Calculations on an adlayer of MoCp on Mo/N-terminated β-Mo2N(001) (surface cell area 1.08 nm²) with RPBE//rev-vdW-DF2 (remark: not checked against measurements) yield an average formation energy per adsorbed species at 0.9 per square nanometre, referred to solid molybdenum and the gases CH₄ and H₂ of 6.38 eV, an average formation energy per adsorbed species at 2.8 per square nanometre, referred to solid molybdenum and the gases CH₄ and H₂ of 6.51 eV, an average formation energy per adsorbed species at 3.7 per square nanometre, referred to solid molybdenum and the gases CH₄ and H₂ of 6.84 eV and an average formation energy per adsorbed species at 4.6 per square nanometre, referred to solid molybdenum and the gases CH₄ and H₂ of 7.31 eV.
With ωB97M-V without VV10//ωB97X-D3(BJ), we obtain for gaseous WF3Cl (name: chlorotrifluorotungsten) (remark: not checked against measurements; a ground state's spin is unsure) a mean static electronic polarizability ⟨α⟩ of 8.41 Å³.